First-principles data

Q: What does r2SCAN give for the (112̄3) face of Cd(NH₃)F₂ (space group No. 160)?
A: The surface energy is 0.26 J/m².

Task: estimate the r²SCAN+rVV10 result for the (211) face of pyrochlore Pb₂Ta₂O₇ (space group No. 227).
Answer: surface energy 0.92 J/m²

Q: What does r2SCAN give for the (110) surface of CaCu2In (space group Fm-3m)?
A: The surface energy is 0.75 J/m².

Q: What does LDA give for the (001) face of Ta₃Be₂Si (space group No. 63)?
A: The surface energy is 3.21 J/m².

Q: What does r2SCAN give for the (101̄2) face of PdSn₄ (space group No. 152)?
A: The surface energy is 0.46 J/m².

Task: estimate the r²SCAN+rVV10 result for the (111) face of Cd₆ZnSb₂Te₄ (space group No. 5) (remark: perhaps lowered by a distortion).
Answer: surface energy 0.49 J/m²

Q: What does r²SCAN+D4 give for the (101̄2) face of Bi₃SCl₇ (space group No. 156)?
A: The surface energy is 0.17 J/m².

Task: estimate the r2SCAN result for the (103) face of LaYMgO₄ (space group No. 107) (remark: may be polar).
Answer: surface energy 1.39 J/m²

Q: What does r2SCAN give for the (001) face of Zn₁₂As₇Te₂ (space group No. 12)?
A: The surface energy is 0.23 J/m².

Task: estimate the r²SCAN+rVV10 result for the (0001) surface of SnS2 (space group P-3).
Answer: surface energy 0.11 J/m²

Task: estimate the r2SCAN result for the (041) face of Fe₂CoSn₃ (space group No. 65).
Answer: surface energy 1.05 J/m²

Task: estimate the r²SCAN+rVV10 result for the (010) face of BeF₂ (space group No. 2).
Answer: surface energy 0.50 J/m²

Q: What does r2SCAN give for the (001) face of Al₁₅Sn₈SbO₃₂ (space group No. 1)?
A: The surface energy is 0.67 J/m².

Task: estimate the PBEsol result for the (100) surface of NaSr7O7F (space group P213) (another cut).
Answer: surface energy 0.55 J/m²

Q: What does r²SCAN+rVV10 give for the (100) face of RaBiO₃ (space group No. 221)?
A: The surface energy is 0.85 J/m².

Task: estimate the r²SCAN+rVV10 result for the (100) face of La₅Se₄S₄ (space group No. 82).
Answer: surface energy 0.63 J/m²

Q: What does r2SCAN give for the (2-1-13) surface of ScAl3O6 (space group R3)?
A: The surface energy is 1.87 J/m².

Q: What does r2SCAN give for the (010) surface of Be2GaSi2N5 (space group Cc)?
A: The surface energy is 2.10 J/m².

Task: estimate the r²SCAN+rVV10 result for the (210) face of Ac₃SnC (space group No. 221) (remark: perhaps lowered by a distortion).
Answer: surface energy 0.90 J/m²

Q: What does r²SCAN+rVV10 give for the (113) face of ordered Ga₀.₅Al₀.₅Sb (space group No. 115)?
A: The surface energy is 0.82 J/m².

Task: estimate the r2SCAN result for the (120) face of Y₅Rh₄ (space group No. 62).
Answer: surface energy 1.25 J/m²

Task: estimate the PBEsol result for the (101̄) face of Ca₂(C₂)(CN₂) (space group No. 12).
Answer: surface energy 0.43 J/m²

Task: estimate the r2SCAN result for the (105) face of Li₃Zn₂Be₂Al₃S₁₀ (space group No. 122) (remark: may be polar).
Answer: surface energy 0.75 J/m²

Q: What does r2SCAN give for the (112̄0) face of Ho₂ScHfRe₄Os₄ (space group No. 156)?
A: The surface energy is 2.60 J/m².